Calculated properties

Crystal & Space group & System & Functional & Remark & E_f [eV/atom] \\
\hline
orthorhombic In4PtIrBa2 & Amm2 & - & PBEsol & - & -0.52 \\
orthorhombic TiLaNO2 & Pmma & - & LDA & doubtful: it includes the strain energy of another functional's geometry & -3.02 \\
CsCl-type BiTh & - & - & optB86b-vdW & - & -0.60 \\
PtSn4S8Se2 & P3m1 & - & rev-vdW-DF2 & - & -0.47 \\
tetragonal Pd18Ta2Cd3Li & I4mm & - & SOGGA11 & doubtful: it includes the strain energy of another functional's geometry & -0.37 \\
tetragonal Sn2Sc2Ba2O & I4/mmm & - & HSE06 & doubtful: it includes the strain energy of another functional's geometry & -1.45 \\
orthorhombic WNbTa2Se8 & Pmm2 & - & LAK & doubtful: it includes the strain energy of another functional's geometry & -0.75 \\
tetragonal Ni5Rh3 & I-4m2 & - & TM & doubtful: it includes the strain energy of another functional's geometry & 0.05 \\
tetragonal ZnAuAgGeTe4 & I-4 & - & BEEF-vdW & doubtful: it includes the strain energy of another functional's geometry & -0.11 \\
tetragonal PtRh5Fe2 & I4/mmm & - & r²SCAN & doubtful: it includes the strain energy of another functional's geometry & -0.13 \\
rhombohedral CuLi4Cl5 & R3m & - & HSE06 & - & -1.68 \\
trigonal Ge2Sb2Se5 & P-3m1 & P-3m1 order with 43% unlike pairs & rev-vdW-DF2 & - & -0.25 \\